First-principles data

| crystal | symmetry | method | result |
|---|---|---|---|
| trigonal Al3Ca3SbSi2O14 | No. 150 | r2SCAN | rms displacement of Ca along c at 298 K 0.085 angstrom; root-mean-square displacement of calcium perpendicular to the c axis at 298 K 0.103 angstrom; rms displacement of Al along c at 298 K 0.068 angstrom; root-mean-square displacement of aluminum perpendicular to the c axis at 298 K 0.076 angstrom; rms displacement of Sb along c at 298 K 0.056 angstrom; root-mean-square displacement of antimony perpendicular to the c axis at 298 K 0.067 angstrom |
| monoclinic Sr6Se5S | No. 12 | r2SCAN+rVV10 | u_rms(Sr) along a at 298 K 0.096 angstrom; √⟨u_b²⟩ of Sr at 298 K 0.096 angstrom; rms displacement of Sr along c at 298 K 0.096 angstrom; u_rms(Se) along a at 298 K 0.095 angstrom; √⟨u_b²⟩ of Se at 298 K 0.095 angstrom; rms displacement of Se along c at 298 K 0.095 angstrom |
| tetragonal SnMgCu2Te4 | No. 82 | r2SCAN+rVV10 | rms displacement of Cu along c at 298 K 0.135 angstrom; root-mean-square displacement of copper perpendicular to the c axis at 298 K 0.140 angstrom; rms displacement of Mg along c at 298 K 0.134 angstrom; root-mean-square displacement of magnesium perpendicular to the c axis at 298 K 0.133 angstrom; rms displacement of Sn along c at 298 K 0.114 angstrom; root-mean-square displacement of tin perpendicular to the c axis at 298 K 0.112 angstrom |
| triclinic MgIn2B2O6 | No. 2 | r2SCAN | u_rms(B) along a at 298 K 0.074 angstrom; √⟨u_b²⟩ of B at 298 K 0.084 angstrom; rms displacement of B along c at 298 K 0.091 angstrom; u_rms(O) along a at 298 K 0.081 angstrom; √⟨u_b²⟩ of O at 298 K 0.088 angstrom; rms displacement of O along c at 298 K 0.110 angstrom |
| orthorhombic C4H4CuN4O6 | No. 53 | r2SCAN+rVV10 | u_rms(Cu) along a at 298 K 0.092 angstrom; √⟨u_b²⟩ of Cu at 298 K 0.143 angstrom; rms displacement of Cu along c at 298 K 0.119 angstrom; u_rms(C) along a at 298 K 0.106 angstrom; √⟨u_b²⟩ of C at 298 K 0.146 angstrom; rms displacement of C along c at 298 K 0.153 angstrom |
| orthorhombic ScYO3 | No. 73 | r2SCAN | u_rms(Y) along a at 298 K 0.061 angstrom; √⟨u_b²⟩ of Y at 298 K 0.060 angstrom; rms displacement of Y along c at 298 K 0.062 angstrom; u_rms(Sc) along a at 298 K 0.067 angstrom; √⟨u_b²⟩ of Sc at 298 K 0.066 angstrom; rms displacement of Sc along c at 298 K 0.063 angstrom |
| monazite-type LaAsO4 | - | r2SCAN | u_rms(La) along a at 298 K 0.078 angstrom; √⟨u_b²⟩ of La at 298 K 0.072 angstrom; rms displacement of La along c at 298 K 0.074 angstrom; u_rms(As) along a at 298 K 0.066 angstrom; √⟨u_b²⟩ of As at 298 K 0.070 angstrom; rms displacement of As along c at 298 K 0.070 angstrom |
| orthorhombic Ti4GeSi7 | No. 24 | r2SCAN | u_rms(Si) along a at 298 K 0.078 angstrom; √⟨u_b²⟩ of Si at 298 K 0.065 angstrom; rms displacement of Si along c at 298 K 0.071 angstrom |
| monoclinic Ni2Te3O8 | No. 15 | r2SCAN+U | u_rms(Ni) along a at 298 K 0.082 angstrom; √⟨u_b²⟩ of Ni at 298 K 0.079 angstrom; rms displacement of Ni along c at 298 K 0.077 angstrom; u_rms(Te) along a at 298 K 0.080 angstrom; √⟨u_b²⟩ of Te at 298 K 0.082 angstrom; rms displacement of Te along c at 298 K 0.077 angstrom |
| orthorhombic ZnYCsSe3 | No. 63 | r2SCAN+rVV10 | u_rms(Cs) along a at 298 K 0.133 angstrom; √⟨u_b²⟩ of Cs at 298 K 0.128 angstrom; rms displacement of Cs along c at 298 K 0.179 angstrom; u_rms(Y) along a at 298 K 0.088 angstrom; √⟨u_b²⟩ of Y at 298 K 0.120 angstrom; rms displacement of Y along c at 298 K 0.091 angstrom |
| orthorhombic Sr2GeO4 | No. 33 | r2SCAN | u_rms(Sr) along a at 298 K 0.082 angstrom; √⟨u_b²⟩ of Sr at 298 K 0.094 angstrom; rms displacement of Sr along c at 298 K 0.091 angstrom; u_rms(Ge) along a at 298 K 0.070 angstrom; √⟨u_b²⟩ of Ge at 298 K 0.070 angstrom; rms displacement of Ge along c at 298 K 0.071 angstrom |
| hexagonal Hg2Ca | No. 191 | r2SCAN | rms displacement of Ca along c at 298 K 0.108 angstrom; root-mean-square displacement of calcium perpendicular to the c axis at 298 K 0.145 angstrom; rms displacement of Hg along c at 298 K 0.178 angstrom; root-mean-square displacement of mercury perpendicular to the c axis at 298 K 0.125 angstrom |
| ZrIn3 | I4/mmm | r2SCAN | rms displacement of Zr along c at 298 K 0.072 angstrom; root-mean-square displacement of zirconium perpendicular to the c axis at 298 K 0.076 angstrom; rms displacement of In along c at 298 K 0.099 angstrom; root-mean-square displacement of indium perpendicular to the c axis at 298 K 0.089 angstrom |
| orthorhombic LaSr2F8 | No. 71 | r2SCAN | u_rms(F) along a at 298 K 0.125 angstrom; √⟨u_b²⟩ of F at 298 K 0.111 angstrom; rms displacement of F along c at 298 K 0.116 angstrom |
| monoclinic SrFe2S4O12 | No. 10 | r2SCAN+U | u_rms(S) along a at 298 K 0.088 angstrom; √⟨u_b²⟩ of S at 298 K 0.083 angstrom; rms displacement of S along c at 298 K 0.096 angstrom; u_rms(O) along a at 298 K 0.113 angstrom; √⟨u_b²⟩ of O at 298 K 0.102 angstrom; rms displacement of O along c at 298 K 0.120 angstrom |
| orthorhombic Ho2SiO4Se | No. 57 | r2SCAN | u_rms(O) along a at 298 K 0.073 angstrom; √⟨u_b²⟩ of O at 298 K 0.074 angstrom; rms displacement of O along c at 298 K 0.076 angstrom; u_rms(Se) along a at 298 K 0.083 angstrom; √⟨u_b²⟩ of Se at 298 K 0.090 angstrom; rms displacement of Se along c at 298 K 0.080 angstrom |
| monoclinic Ba2CoB2O6 | No. 12 | r2SCAN+U | u_rms(B) along a at 298 K 0.081 angstrom; √⟨u_b²⟩ of B at 298 K 0.077 angstrom; rms displacement of B along c at 298 K 0.089 angstrom; u_rms(O) along a at 298 K 0.088 angstrom; √⟨u_b²⟩ of O at 298 K 0.084 angstrom; rms displacement of O along c at 298 K 0.123 angstrom |
| tetragonal NpMgCa2N4 | No. 139 | r2SCAN | rms displacement of N along c at 298 K 0.079 angstrom; root-mean-square displacement of nitrogen perpendicular to the c axis at 298 K 0.081 angstrom |
| orthorhombic VMnO4 | No. 74 | r2SCAN+U | u_rms(O) along a at 298 K 0.071 angstrom; √⟨u_b²⟩ of O at 298 K 0.075 angstrom; rms displacement of O along c at 298 K 0.091 angstrom |
| AgInSnTe4 | I-4 | r2SCAN+rVV10 | rms displacement of Te along c at 298 K 0.131 angstrom; root-mean-square displacement of tellurium perpendicular to the c axis at 298 K 0.130 angstrom |
| tetragonal TaScSi2O8 | No. 119 | r2SCAN | rms displacement of Sc along c at 298 K 0.058 angstrom; root-mean-square displacement of scandium perpendicular to the c axis at 298 K 0.057 angstrom; rms displacement of Ta along c at 298 K 0.045 angstrom; root-mean-square displacement of tantalum perpendicular to the c axis at 298 K 0.048 angstrom; rms displacement of Si along c at 298 K 0.046 angstrom; root-mean-square displacement of silicon perpendicular to the c axis at 298 K 0.056 angstrom |
| monoclinic Cu3RbS2 | No. 12 | r2SCAN | u_rms(Rb) along a at 298 K 0.132 angstrom; √⟨u_b²⟩ of Rb at 298 K 0.132 angstrom; rms displacement of Rb along c at 298 K 0.131 angstrom; u_rms(Cu) along a at 298 K 0.142 angstrom; √⟨u_b²⟩ of Cu at 298 K 0.148 angstrom; rms displacement of Cu along c at 298 K 0.137 angstrom |
| 3R-MoSe2 | - | r2SCAN+rVV10 | rms displacement of Mo along c at 298 K 0.080 angstrom; root-mean-square displacement of molybdenum perpendicular to the c axis at 298 K 0.064 angstrom; rms displacement of Se along c at 298 K 0.083 angstrom; root-mean-square displacement of selenium perpendicular to the c axis at 298 K 0.075 angstrom |
| CsSnF3 | Pnma | r2SCAN | u_rms(F) along a at 298 K 0.211 angstrom; √⟨u_b²⟩ of F at 298 K 0.162 angstrom; rms displacement of F along c at 298 K 0.187 angstrom |
| monoclinic La3VO8H3 | No. 11 | r2SCAN+U | u_rms(O) along a at 298 K 0.095 angstrom; √⟨u_b²⟩ of O at 298 K 0.111 angstrom; rms displacement of O along c at 298 K 0.099 angstrom; u_rms(H) along a at 298 K 0.165 angstrom; √⟨u_b²⟩ of H at 298 K 0.203 angstrom; rms displacement of H along c at 298 K 0.199 angstrom |
| indium beta-alumina (Al11InO17) | - | r2SCAN | rms displacement of In along c at 298 K 0.184 angstrom; root-mean-square displacement of indium perpendicular to the c axis at 298 K 0.180 angstrom; rms displacement of Al along c at 298 K 0.063 angstrom; root-mean-square displacement of aluminum perpendicular to the c axis at 298 K 0.058 angstrom; rms displacement of O along c at 298 K 0.068 angstrom; root-mean-square displacement of oxygen perpendicular to the c axis at 298 K 0.069 angstrom |
| Bi2ScInO6 | R3 | r2SCAN | rms displacement of O along c at 298 K 0.096 angstrom; root-mean-square displacement of oxygen perpendicular to the c axis at 298 K 0.094 angstrom |
| LaMn2O5 | Pbam | r2SCAN+U | u_rms(La) along a at 298 K 0.064 angstrom; √⟨u_b²⟩ of La at 298 K 0.058 angstrom; rms displacement of La along c at 298 K 0.070 angstrom; u_rms(Mn) along a at 298 K 0.068 angstrom; √⟨u_b²⟩ of Mn at 298 K 0.057 angstrom; rms displacement of Mn along c at 298 K 0.055 angstrom |
| rhombohedral MoZnCa2O6 | No. 146 | r2SCAN | rms displacement of O along c at 298 K 0.100 angstrom; root-mean-square displacement of oxygen perpendicular to the c axis at 298 K 0.090 angstrom |
| triclinic SrSbF7 | No. 2 | r2SCAN | u_rms(Sr) along a at 298 K 0.102 angstrom; √⟨u_b²⟩ of Sr at 298 K 0.113 angstrom; rms displacement of Sr along c at 298 K 0.118 angstrom; u_rms(Sb) along a at 298 K 0.108 angstrom; √⟨u_b²⟩ of Sb at 298 K 0.101 angstrom; rms displacement of Sb along c at 298 K 0.113 angstrom |
| orthorhombic Cu2Yb | No. 74 | r2SCAN | u_rms(Yb) along a at 298 K 0.097 angstrom; √⟨u_b²⟩ of Yb at 298 K 0.088 angstrom; rms displacement of Yb along c at 298 K 0.092 angstrom; u_rms(Cu) along a at 298 K 0.093 angstrom; √⟨u_b²⟩ of Cu at 298 K 0.114 angstrom; rms displacement of Cu along c at 298 K 0.098 angstrom |
| hexagonal BeLuLa3S7 | No. 173 | r2SCAN | rms displacement of La along c at 298 K 0.108 angstrom; root-mean-square displacement of lanthanum perpendicular to the c axis at 298 K 0.092 angstrom; rms displacement of Lu along c at 298 K 0.073 angstrom; root-mean-square displacement of lutetium perpendicular to the c axis at 298 K 0.091 angstrom; rms displacement of Be along c at 298 K 0.098 angstrom; root-mean-square displacement of beryllium perpendicular to the c axis at 298 K 0.107 angstrom |